vdW-DF-cx run on NbTaAl (Imma) (remark: without LO-TO splitting) finished: highest phonon wavenumber at q = 0 (without LO–TO splitting) = 509 cm-1
r2SCAN run on Zn2HgMg2S5 (I-4m2), under 1.5 GPa finished: static εr = 9.8